Calculated properties

| compound | case | theory | remark | transition level above valence band of amorphous InGa3Zn2O8 (+1/0) [eV] |
|---|---|---|---|---|
| nitrogen substituting for oxygen near the interface of amorphous Al2O3 on amorphous InGa3Zn2O8 | z = 0.2 Å into a-InGa3Zn2O8 (z = 0 at interface 1), bonding neighbors: 1 Al, 1 Ga, 1 Zn | HISS | one site in one model; a metastable level in HSE06; not converged with the cell's size; the same calculation in HSE06 missed its lab check | 2.67 |
| Zn on Hf's site near the interface of amorphous HfO2 on amorphous InGa3Zn2O8 | 0.1 Å into the amorphous InGa3Zn2O8 from interface 1, at a site bonded to 6 O | HISS | one site in one model; a metastable level in HSE06; includes a wider rearrangement of the stack; involves a charge at which the stack's own anions bond to each other; not converged with the cell's size; the same calculation in HSE06 missed its lab check | 2.31 |